Calculated properties

- monoclinic ZrO2 in P21/c, no. 14, rhodium dopant on a zirconium site, charge -2, spin 1/2, about C1 symmetry, nucleus: O with 3 Zr at 2.04 to 2.20 Å, 4.63 Å from the atom with the most spin: PBEsol on HSE06 geometries (remark: this charge is never the stable one) ¹⁷O isotropic hyperfine coupling constant -1.50 MHz, ¹⁷O anisotropic HFCC A_aniso (A∥ = A_iso + 2A_aniso) -0.94 MHz, spin density integrated over the atom's Voronoi cell 0.006 electrons
- α-Al2O3 in R-3c, Mn on Al's site, charge -1, spin 5/2, about C3 symmetry, nucleus: O with 3 Al at 1.81 to 1.93 Å and 1 Mn at 2.21 Å, 2.21 Å from the atom with the most spin, mean of 3 alike: r2SCAN on HSE06 geometries (remark: in a test radical the isotropic part was over 25% off the all-electron value) ¹⁷O isotropic hyperfine coupling constant -9.87 MHz, ¹⁷O anisotropic HFCC A_aniso (A∥ = A_iso + 2A_aniso) -1.78 MHz
- monoclinic HfO2 in P21/c, no. 14, niobium dopant on a hafnium site adjacent to a native oxygen interstitial, charge 0, spin 1/2, about C1 symmetry, nucleus: O with 3 Hf at 2.04 to 2.16 Å, 2.55 Å from the atom with the most spin: r2SCAN on HSE06 geometries (remark: this charge is never the stable one; in a test radical the isotropic part was over 25% off the all-electron value) ¹⁷O isotropic hyperfine coupling constant -9.27 MHz, ¹⁷O anisotropic HFCC A_aniso (A∥ = A_iso + 2A_aniso) -6.20 MHz
- MgO in Fm-3m, no. 225, boron dopant on a magnesium site adjacent to an oxygen monovacancy, charge +2, spin 1/2, about Cs symmetry, nucleus: O with 6 Mg at 2.05 to 2.12 Å, 2.1 Å from the atom with the most spin, mean of 2 alike: HSE06 ¹⁷O isotropic hyperfine coupling constant -20.7 MHz, ¹⁷O anisotropic HFCC A_aniso (A∥ = A_iso + 2A_aniso) -3.58 MHz, eQV_zz/h at the ¹⁷O nucleus -0.44 MHz, EFG asymmetry parameter η 0.68, spin density integrated over the atom's Voronoi cell 0.024 electrons, s-projected spin magnetization within the atom's PAW sphere 0.002 electrons
- HfZrO4 in Pc, no. 7, nitrogen dopant on an oxygen site adjacent to an yttrium dopant on a zirconium site, polar orthorhombic phase, Hf and Zr in alternate (001) planes, charge +3, spin 1/2, on the O site with 1 Hf and 2 Zr at a mean 2.11 Å, about C1 symmetry, nucleus: O with 1 N at 1.33 Å, 2 Hf at 2.24 to 2.25 Å and 1 Zr at 2.69 Å, 1.33 Å from the atom with the most spin: PBEsol on HSE06 geometries ¹⁷O isotropic hyperfine coupling constant -10.4 MHz, ¹⁷O anisotropic HFCC A_aniso (A∥ = A_iso + 2A_aniso) -36.6 MHz, eQV_zz/h at the ¹⁷O nucleus -10.8 MHz, spin density integrated over the atom's Voronoi cell 0.210 electrons